Formula & System & Functional & Remark & Result \\
\hline
reaction Al(C2H5)(EtCp)* → Al(EtCp)* + C2H5* on Al/Co-terminated CoAl(110) & - & harmonic transition-state theory on rev-vdW-DF2 & this method missed its lab check on barriers & log10 of the reverse rate coefficient in s⁻¹ per surface site at 300 °C, for unit coverages of the reacting species 2.5 \\
the reaction SiHI2* → SiI2* + H* on Ni-terminated δ-Ni2Si(100) (axes b < a < c) & - & harmonic transition-state theory on optB88-vdW//rev-vdW-DF2 & the same calculation in rev-vdW-DF2 missed its lab check on barriers; a bond is so stretched that an adsorbate may be little more than its pieces & log10 of the reverse rate coefficient in s⁻¹ per surface site at 300 °C, for unit coverages of the reacting species 9.6 \\
the reaction Mo(N(CH3)2)4* + H* → Mo(N(CH3)2)3* + HN(CH3)2* on Si-terminated Mo3Si(110) & - & harmonic transition-state theory on optB88-vdW//rev-vdW-DF2 & the same calculation in rev-vdW-DF2 missed its lab check on barriers; the program warned about an electronic state; only an estimate, as no saddle converged & log10 of the reverse rate coefficient in s⁻¹ per surface site at 300 °C, for unit coverages of the reacting species -19.2 \\
Mo(HF)NF$_{3}$* dissociation to MoNF$_{3}$* + HF* on β-Mo$_{2}$N(001) (Mo/N termination) & - & harmonic transition-state theory on optB88-vdW//rev-vdW-DF2 & the same calculation in rev-vdW-DF2 missed its lab check on barriers; a lower minimum than the products' lies just after the saddle & log10 of the reverse rate coefficient in s⁻¹ per surface site at 300 °C, for unit coverages of the reacting species 9.9 \\
the reaction CH2OH* → HCHO* + H* on Si-terminated NbSi2(10-12) & - & harmonic transition-state theory on RPBE//rev-vdW-DF2 & the surface itself rearranges & log10 of the reverse rate coefficient in s⁻¹ per surface site at 300 °C, for unit coverages of the reacting species 1.7 \\
SiH$_{3}$OC(CH$_{3}$)(CHC(CH$_{3}$)(O))(a) → SiH$_{2}$OC(CH$_{3}$)(CHC(CH$_{3}$)(O))(a) + H(a) on iridium(111) & - & harmonic transition-state theory on optB88-vdW//rev-vdW-DF2 & the same calculation in rev-vdW-DF2 missed its lab check on barriers; a pose with a barely broken bond is lower; the barrier may be far too high, as the path may not begin at the reactant's lowest pose; it probably has a faster way to split; no saddle was found on the path; further bonds break past the saddle & log10 of the reverse rate coefficient in s⁻¹ per surface site at 300 °C, for unit coverages of the reacting species -4.6 \\
the reaction ZnI* → Zn* + I* on Mo(110) & - & harmonic transition-state theory on RPBE//rev-vdW-DF2 & the path may rise further; the barrier may be far too high, as the path may not begin at the reactant's lowest pose; the path may not begin at the reactant's pose; only an estimate, as no saddle converged & log10 of the reverse rate coefficient in s⁻¹ per surface site at 300 °C, for unit coverages of the reacting species 5.2 \\
Mo(CO)6* → Mo(CO)5* + CO* on hex. MoSi2(10-11) (Si-term.) & - & harmonic transition-state theory on r2SCAN+rVV10//rev-vdW-DF2 & the same calculation in rev-vdW-DF2 missed its lab check on barriers; the surface itself rearranges & log10 of the reverse rate coefficient in s⁻¹ per surface site at 300 °C, for unit coverages of the reacting species -10.1 \\
F loss from SiFI2* to give SiI2* and F* on Si-terminated C49-TiSi2(021) (a axis shortest, b axis longest) & - & harmonic transition-state theory on optB88-vdW//rev-vdW-DF2 & the same calculation in rev-vdW-DF2 missed its lab check on barriers; an adsorbate has partly split; the surface itself rearranges; only an estimate, as no saddle converged & log10 of the reverse rate coefficient in s⁻¹ per surface site at 300 °C, for unit coverages of the reacting species 6.0 \\
elementary step CH$_{3}$NH$_{2}$* + * → CH$_{3}$NH* + H* on RuAl(100) with Al termination & - & harmonic transition-state theory on optB88-vdW//rev-vdW-DF2 & the same calculation in rev-vdW-DF2 missed its lab check on barriers & log10 of the reverse rate coefficient in s⁻¹ per surface site at 300 °C, for unit coverages of the reacting species 1.4; log10 of the reaction probability per gas-surface collision at 300 °C -1.6 \\
reaction Rh(cyclo[CH2CH2CHCHCH2CHCHCH])(Cp)* → Rh(Cp)* + cyclo[CH2CH2CHCHCH2CHCHCH]* on Rh(111) & - & harmonic transition-state theory on rev-vdW-DF2 & this method missed its lab check on barriers; close to its periodic image, so may depend on the cell's size; DFT didn't follow the whole path; the saddle is mainly another motion than the bond's breaking & log10 of the reverse rate coefficient in s⁻¹ per surface site at 300 °C, for unit coverages of the reacting species 1.0 \\
Al(CH$_{3}$)$_{3}$Cl* → Al(CH$_{3}$)$_{2}$Cl* + CH$_{3}$* on Al-terminated Al$_{3}$Ti(110) & - & harmonic transition-state theory on r2SCAN+rVV10//rev-vdW-DF2 & the same calculation in rev-vdW-DF2 missed its lab check on barriers; an adsorbate has partly split & log10 of the reverse rate coefficient in s⁻¹ per surface site at 300 °C, for unit coverages of the reacting species 5.8 \\
reaction HCl* → Cl* + H* on Al-terminated θ-CuAl2(001) precovered with 9.6 Cl per nm² & 1.46 nm² surface supercell & harmonic transition-state theory on rev-vdW-DF2 & this method missed its lab check on clean surfaces' barriers; the surface itself rearranges; an adsorbed state may be short-lived; the layer has a lower arrangement that the search missed; may include a further rebuilding of the surface & log10 of the reverse rate coefficient in s⁻¹ per surface site at 300 °C, for unit coverages of the reacting species -0.3 \\
elementary step SiI$_{4}$* + * → SiI$_{3}$* + I* on TaSi$_{2}$(10-12) with Si termination & - & harmonic transition-state theory on RPBE//rev-vdW-DF2 & the surface itself rearranges; it probably has a faster way to split & log10 of the reverse rate coefficient in s⁻¹ per surface site at 300 °C, for unit coverages of the reacting species 1.5 \\
dissociation of adsorbed SiF$_{3}$I into adsorbed SiF$_{2}$I and an adsorbed F atom on Si-terminated PtSi(011) (axes b < a < c) & - & harmonic transition-state theory on RPBE//rev-vdW-DF2 & further bonds break past the saddle & log10 of the reverse rate coefficient in s⁻¹ per surface site at 300 °C, for unit coverages of the reacting species -6.0; log10 of the reaction probability per gas-surface collision at 300 °C -14.1 \\
Al(N(CH$_{3}$)$_{2}$)2 + NiCl$_{2}$ → Al(N(CH$_{3}$)$_{2}$)2Cl + NiCl (all species adsorbed, NiAl(110), Al/Ni termination) & - & harmonic transition-state theory on r2SCAN+rVV10//rev-vdW-DF2 & the same calculation in rev-vdW-DF2 missed its lab check on barriers & log10 of the reverse rate coefficient in s⁻¹ per surface site at 300 °C, for unit coverages of the reacting species 9.5 \\